Simulation summary

With r2SCAN+rVV10 shifted to the HSE06 gap, we obtain for NaPbAs (P63mc) a n∞ of 3.59, a high-frequency dielectric constant ε∞ of 12.9, a real part of the complex refractive index at 589 nm of 4.86, a Δn (long-wavelength limit) of 0.274, a birefringence at a wavelength of 589 nm of 1.004 and a direct absorption onset at α = 1 μm⁻¹ of 0.89 eV.

With r2SCAN+U shifted to the HSE06 gap, we obtain for RbCr(C2O4)2·2H2O (C2/m, No. 12) a n∞ of 1.58, a high-frequency dielectric constant ε∞ of 2.49, a real part of the complex refractive index at 589 nm of 1.60, a Δn (long-wavelength limit) of 0.308, a birefringence at a wavelength of 589 nm of 0.332 and a Vd of 43.

Calculations on Li2ScTiO4 (lithium scandium titanium oxide) (Imm2, No. 44) with r2SCAN+U shifted to the HSE06 gap yield a n∞ of 2.04, a high-frequency dielectric constant ε∞ of 4.15, a real part of the complex refractive index at 589 nm of 2.12, a Δn (long-wavelength limit) of 0.050, a birefringence at a wavelength of 589 nm of 0.084 and a direct absorption onset at α = 1 μm⁻¹ of 3.20 eV.

With r2SCAN shifted to the HSE06 gap, we obtain for In2Li2SiS6 (Cc, No. 9) a n∞ of 2.20, a high-frequency dielectric constant ε∞ of 4.82, a real part of the complex refractive index at 589 nm of 2.29, a Δn (long-wavelength limit) of 0.047, a birefringence at a wavelength of 589 nm of 0.057 and a Vd of 18.

With r2SCAN+rVV10 shifted to the HSE06 gap, we obtain for C7H5Br2NO (P2_12_12_1, No. 19) a n∞ of 1.81, a high-frequency dielectric constant ε∞ of 3.27, a real part of the complex refractive index at 589 nm of 1.85, a Δn (long-wavelength limit) of 0.189, a birefringence at a wavelength of 589 nm of 0.214 and a Vd of 25.

Calculations on weberite-type NbGd3O7 (Cmcm, No. 63) with r2SCAN shifted to the HSE06 gap yield a n∞ of 2.12, a high-frequency dielectric constant ε∞ of 4.47, a real part of the complex refractive index at 589 nm of 2.17, a Δn (long-wavelength limit) of 0.029, a birefringence at a wavelength of 589 nm of 0.034 and a Vd of 31.

With r2SCAN shifted to the HSE06 gap, we obtain for PaCaO2N (I4/mcm, No. 140) a n∞ of 2.17, a high-frequency dielectric constant ε∞ of 4.72, a real part of the complex refractive index at 589 nm of 2.23, a Δn (long-wavelength limit) of 0.296, a birefringence at a wavelength of 589 nm of 0.325 and a Vd of 28.

Calculations on C30H36S4 (P-1, No. 2) with r2SCAN+rVV10 shifted to the HSE06 gap yield a n∞ of 1.97, a high-frequency dielectric constant ε∞ of 3.86, a real part of the complex refractive index at 589 nm of 2.52, a Δn (long-wavelength limit) of 0.648, a birefringence at a wavelength of 589 nm of 1.821 and a direct absorption onset at α = 1 μm⁻¹ of 2.22 eV.

With r2SCAN+rVV10 shifted to the HSE06 gap, we obtain for K2AgSb (Cmcm) a n∞ of 2.65, a high-frequency dielectric constant ε∞ of 7.04, a real part of the complex refractive index at 589 nm of 3.45, a Δn (long-wavelength limit) of 0.500, a birefringence at a wavelength of 589 nm of 0.898 and a direct absorption onset at α = 1 μm⁻¹ of 2.16 eV.

With r2SCAN shifted to the HSE06 gap, we obtain for Ba4SrAu2O8 (barium strontium gold oxide) (I4/mmm, No. 139) a n∞ of 2.11, a high-frequency dielectric constant ε∞ of 4.44, a real part of the complex refractive index at 589 nm of 2.17, a Δn (long-wavelength limit) of 0.211, a birefringence at a wavelength of 589 nm of 0.251 and a Vd of 22.

Calculations on CUBICON-type VNa3P3O9N with r2SCAN+U shifted to the HSE06 gap yield a n∞ of 1.62, a high-frequency dielectric constant ε∞ of 2.64, a real part of the complex refractive index at 589 nm of 1.64, a Vd of 50, a direct absorption onset at α = 1 μm⁻¹ of 3.45 eV and a theoretical energy difference ΔE (absorption onset minus band gap) of 0.02 eV.

Calculations on Ba4SrTe5 (barium strontium telluride) (I4/mmm, No. 139) with r2SCAN+rVV10 shifted to the HSE06 gap yield a n∞ of 2.33, a high-frequency dielectric constant ε∞ of 5.43, a real part of the complex refractive index at 589 nm of 2.54, a Δn (long-wavelength limit) of 0.000, a birefringence at a wavelength of 589 nm of 0.000 and a direct absorption onset at α = 1 μm⁻¹ of 2.68 eV.

With r2SCAN shifted to the HSE06 gap, we obtain for SrMnPtO6 (strontium manganese platinum oxide) (P312, No. 149) a n∞ of 2.95, a high-frequency dielectric constant ε∞ of 8.70, a Δn (long-wavelength limit) of 0.713, a birefringence at a wavelength of 589 nm of 1.798, a direct absorption onset at α = 1 μm⁻¹ of 1.26 eV and a theoretical energy difference ΔE (absorption onset minus band gap) of 0.13 eV.

Calculations on PbAlF5 (lead aluminum fluoride) (I4/m, No. 87) with r2SCAN shifted to the HSE06 gap yield a n∞ of 1.61, a high-frequency dielectric constant ε∞ of 2.60, a real part of the complex refractive index at 589 nm of 1.63, a Δn (long-wavelength limit) of 0.009, a birefringence at a wavelength of 589 nm of 0.009 and a Vd of 53.

Calculations on NiMn2O4 (nickel manganite) (Fdd2, No. 43) with r2SCAN+U shifted to the HSE06 gap yield a n∞ of 2.17, a high-frequency dielectric constant ε∞ of 4.72, a real part of the complex refractive index at 589 nm of 2.27, a Δn (long-wavelength limit) of 0.272, a birefringence at a wavelength of 589 nm of 0.286 and a Vd of 14.

Calculations on Rb2CaUSe4 (P2/m) with r2SCAN+rVV10 shifted to the HSE06 gap yield a n∞ of 2.12, a high-frequency dielectric constant ε∞ of 4.49, a real part of the complex refractive index at 589 nm of 2.22, a Δn (long-wavelength limit) of 0.133, a birefringence at a wavelength of 589 nm of 0.194 and a direct absorption onset at α = 1 μm⁻¹ of 2.79 eV.

With r2SCAN+U shifted to the HSE06 gap, we obtain for monoclinic cerium orthotantalate a n∞ of 2.08, a high-frequency dielectric constant ε∞ of 4.32, a real part of the complex refractive index at 589 nm of 2.13, a Δn (long-wavelength limit) of 0.043, a birefringence at a wavelength of 589 nm of 0.061 and a direct absorption onset at α = 1 μm⁻¹ of 2.81 eV.

With r2SCAN shifted to the HSE06 gap, we obtain for MnLa4OS6 (P6_3mc, No. 186) a n∞ of 2.46, a high-frequency dielectric constant ε∞ of 6.07, a real part of the complex refractive index at 589 nm of 2.59, a Δn (long-wavelength limit) of 0.027, a birefringence at a wavelength of 589 nm of 0.037 and a Vd of 16.

Calculations on MnV4Se8 (manganese vanadium selenide) (F-43m, No. 216) with r2SCAN shifted to the HSE06 gap yield a n∞ of 3.63, a high-frequency dielectric constant ε∞ of 13.1, a real part of the complex refractive index at 589 nm of 3.48, a direct absorption onset at α = 1 μm⁻¹ of 1.12 eV, a theoretical energy difference ΔE (absorption onset minus band gap) of 0.08 eV and a direct absorption onset at α = 10 μm⁻¹ of 1.37 eV.

Calculations on FrCaP (francium calcium phosphide) (P4/nmm, No. 129) with r2SCAN+rVV10 shifted to the HSE06 gap yield a n∞ of 2.43, a high-frequency dielectric constant ε∞ of 5.90, a real part of the complex refractive index at 589 nm of 2.76, a Δn (long-wavelength limit) of 0.039, a birefringence at a wavelength of 589 nm of 0.076 and a direct absorption onset at α = 1 μm⁻¹ of 2.43 eV.

With r2SCAN+rVV10 shifted to the HSE06 gap, we obtain for Au2NaPSe4 (I222, No. 23) a n∞ of 2.66, a high-frequency dielectric constant ε∞ of 7.06, a real part of the complex refractive index at 589 nm of 2.93, a Δn (long-wavelength limit) of 0.315, a birefringence at a wavelength of 589 nm of 0.397 and a direct absorption onset at α = 1 μm⁻¹ of 2.32 eV.

With r2SCAN+rVV10 shifted to the HSE06 gap, we obtain for C28H24N6NiO4S4 (P-1) a n∞ of 1.97, a high-frequency dielectric constant ε∞ of 3.87, a real part of the complex refractive index at 589 nm of 2.07, a Δn (long-wavelength limit) of 0.600, a birefringence at a wavelength of 589 nm of 0.962 and a direct absorption onset at α = 1 μm⁻¹ of 1.81 eV.

Calculations on Li4PtRuO6 (lithium platinum ruthenium oxide) (C2, No. 5) with r2SCAN shifted to the HSE06 gap yield a n∞ of 2.31, a high-frequency dielectric constant ε∞ of 5.36, a real part of the complex refractive index at 589 nm of 2.52, a Δn (long-wavelength limit) of 0.241, a birefringence at a wavelength of 589 nm of 0.642 and a direct absorption onset at α = 1 μm⁻¹ of 2.01 eV.

Calculations on KBaNbSe4 (potassium barium niobium selenide) (P2_1/m, No. 11) with r2SCAN+rVV10 shifted to the HSE06 gap yield a n∞ of 2.37, a high-frequency dielectric constant ε∞ of 5.62, a real part of the complex refractive index at 589 nm of 2.61, a Δn (long-wavelength limit) of 0.084, a birefringence at a wavelength of 589 nm of 0.137 and a direct absorption onset at α = 1 μm⁻¹ of 2.75 eV.

With r2SCAN+rVV10 shifted to the HSE06 gap, we obtain for NaTlCl4 (I41/a) a n∞ of 1.88, a high-frequency dielectric constant ε∞ of 3.55, a real part of the complex refractive index at 589 nm of 1.96, a Δn (long-wavelength limit) of 0.076, a birefringence at a wavelength of 589 nm of 0.087 and a Vd of 15.

Calculations on LiCaGaF6 (P-31c) with r2SCAN shifted to the HSE06 gap yield a n∞ of 1.42, a high-frequency dielectric constant ε∞ of 2.03, a real part of the complex refractive index at 589 nm of 1.43, a Δn (long-wavelength limit) of 0.002, a birefringence at a wavelength of 589 nm of 0.002 and a Vd of 110.

Calculations on CuZn2F8 (copper zinc fluoride) (P-1, No. 2) with r2SCAN+rVV10 shifted to the HSE06 gap yield a n∞ of 2.08, a high-frequency dielectric constant ε∞ of 4.32, a real part of the complex refractive index at 589 nm of 2.45, a Δn (long-wavelength limit) of 0.360, a birefringence at a wavelength of 589 nm of 0.919 and a direct absorption onset at α = 1 μm⁻¹ of 1.59 eV.

With r2SCAN shifted to the HSE06 gap, we obtain for perovskite caesium calcium hydride (Pm-3m, No. 221) a n∞ of 1.75, a high-frequency dielectric constant ε∞ of 3.08, a real part of the complex refractive index at 589 nm of 1.80, a Vd of 23, a direct absorption onset at α = 1 μm⁻¹ of 4.31 eV and a theoretical energy difference ΔE (absorption onset minus band gap) of 0.00 eV.

With r2SCAN+U+rVV10 shifted to the HSE06 gap, we obtain for MnHBr4 (P-1, No. 2) a n∞ of 2.28, a high-frequency dielectric constant ε∞ of 5.18, a real part of the complex refractive index at 589 nm of 2.27, a Δn (long-wavelength limit) of 0.652, a birefringence at a wavelength of 589 nm of 0.921 and a direct absorption onset at α = 1 μm⁻¹ of 1.58 eV.

Calculations on Cs3Au2Br (cesium gold bromide) (P4/mmm, No. 123) with r2SCAN shifted to the HSE06 gap+SOC yield a n∞ of 2.19, a high-frequency dielectric constant ε∞ of 4.81, a real part of the complex refractive index at 589 nm of 2.47, a Δn (long-wavelength limit) of 0.040, a birefringence at a wavelength of 589 nm of 0.133 and a direct absorption onset at α = 1 μm⁻¹ of 2.30 eV.

With r2SCAN shifted to the HSE06 gap, we obtain for Cu6As4S9 (P1, No. 1) a n∞ of 3.32, a high-frequency dielectric constant ε∞ of 11.0, a real part of the complex refractive index at 589 nm of 3.96, a Δn (long-wavelength limit) of 0.090, a birefringence at a wavelength of 589 nm of 0.254 and a direct absorption onset at α = 1 μm⁻¹ of 1.40 eV.

With r2SCAN shifted to the HSE06 gap, we obtain for Ba2Ge (Fm-3m) a n∞ of 4.08, a high-frequency dielectric constant ε∞ of 16.7, a real part of the complex refractive index at 589 nm of 3.49, a direct absorption onset at α = 1 μm⁻¹ of 0.37 eV, a theoretical energy difference ΔE (absorption onset minus band gap) of 0.02 eV and a direct absorption onset at α = 10 μm⁻¹ of 0.69 eV.